{"formula": "monoclinic ZrO2", "sg": "P21/c", "case": "F on O's site next to interstitial H, charge +1, spin 1/2, on the O site with 3 Zr at a mean 2.09 Å, about C1 symmetry, nucleus: Zr with 7 O at 2.07 to 2.31 Å, 3.31 Å from the atom with the most spin", "xc": "DD-PBE0 on HSE06 geometries", "remark": "hardly checked against measurements for such a metal; this charge is never the stable one; much of the isotropic part may be the PAW potential's error; the isotropic part is numerically unsure by about 3 MHz; the orbital term is left out, and may be large; the isotropic part lacks core polarization", "isotropic ⁹¹Zr hyperfine coupling a [MHz]": 10.4}
{"formula": "HfZrO4", "sg": "Pc", "case": "F on O's site next to a vacancy of O, polar orthorhombic phase, Hf and Zr in alternate (001) planes, charge 0, spin 1/2, on the O site with 2 Hf and 1 Zr at a mean 2.11 Å and the O site with 2 Hf and 2 Zr at a mean 2.19 Å, about C1 symmetry, nucleus: Zr with 6 O at 2.05 to 2.27 Å, 3.53 Å from the atom with the most spin", "xc": "DD-PBE0 on HSE06 geometries", "remark": "hardly checked against measurements for such a metal; much of the isotropic part may be the PAW potential's error; the isotropic part is numerically unsure by about 3 MHz; the orbital term is left out, and may be large; the isotropic part lacks core polarization", "isotropic ⁹¹Zr hyperfine coupling a [MHz]": -17.2}